1. C-for-Si substitution in the near-interface region of SiO$_2$ on polar-oriented 4H-SiC, 0.9 Å into the amorphous SiO2 from interface 2, the C face, (000-1), of 4H-SiC against SiO2, at a site bonded to 1 C + 3 O: HSE (remark: one site in one model; this method missed its lab check) isotropic C$\bar{1}$3 hyperfine coupling of the atom with the most spin at charge state -1 95.3 MHz
2. C interstitial near the Al$_2$O$_3$/4H-SiC(0001) interface, amorphous Al$_2$O$_3$ on 4H-SiC(000$\bar{1}$) (C face), interface no. 2, 1.7 Å from the interface into the Al$_2$O$_3$, coordinated by 1 Al + 2 O at q = 0 and by 2 Al + 1 O at q = -4: HSE (remark: one site in one model; its rebonding leaves an atom further out short of a bond; involves a charge that breaks a bond of the interface's own; the defect moves or rebonds away from this site; this method missed its lab check) isotropic C$\bar{1}$3 hyperfine coupling of the atom with the most spin at charge state -1 88.4 MHz